At the HSE06 hybrid DFT level, the Zr<sub>Hf</sub>–H<sub>i</sub> pair in monoclinic hafnium oxide [#14] (net spin moment: 1 μB for charge 0, 0 μB for charge -1, metastable defect configuration for charge -1) (remark: one charge is never the lowest (negative U); a lower electronic state was found; such barriers missed their lab check, and real ones can be far lower) shows a classical electron capture barrier at charge 0 from the configuration coordinate diagram of 0.10 eV and a Marcus barrier height for electron trapping at the defect with charge 0 of 0.10 eV.
At the HISS level, the point defect Cl<sub>C</sub> in 4H-silicon carbide (hexagonal C site, spin moment 1 μB in charge state +2 and 0 μB in charge state +1) (remark: the spin is unsure; such barriers missed their lab check, and real ones can be far lower) shows a ΔE<sub>b</sub> for hole capture, q = +1 (classical, from potential energy curves along the configuration coordinate) of 1.82 eV and a hole capture barrier from Marcus theory (initial charge state +1) of 2.40 eV.